With r2SCAN+rVV10, we obtain for ordered BaTe0.5S0.5 in R-3m an rms thermal displacement of Ba atoms parallel to c at 298 K of 0.107 Å, a √⟨u_⊥c²⟩ of Ba at 298 K of 0.107 Å, an rms thermal displacement of Te atoms parallel to c at 298 K of 0.106 Å, a √⟨u_⊥c²⟩ of Te at 298 K of 0.110 Å, an rms thermal displacement of S atoms parallel to c at 298 K of 0.112 Å and a √⟨u_⊥c²⟩ of S at 298 K of 0.112 Å. Calculations on TiCu3 in Pmmn (at 600 K) with r²SCAN yield a cubic anharmonic force as a percentage of the harmonic force at classical thermal displacements of 24, a 100 × τ_4ph⁻¹/τ_total⁻¹ for heat-carrying modes of 17 and a coherence contribution to lattice thermal conductivity in percent of 12.